DFT results

gaseous OsBr3⁻, quintet, anion of: osmium tribromide; ωB97X-D3(BJ); Os–Br distance (center to ligand): 2.459 Å; Br–Os–Br angle: 120 deg